First-principles data

Task: estimate the r2SCAN+rVV10 result for Pm-3m TaIr3(100) on I213 Hg3S2Cl2(100) (remark: this method failed a lab check: work of separation).
Answer: work of separation 3.38 J/m²

Task: estimate the r2SCAN+rVV10 result for P4/mmm PdHg(110) on F-43m CdS(110) (remark: this method failed a lab check: work of separation).
Answer: work of separation 0.79 J/m²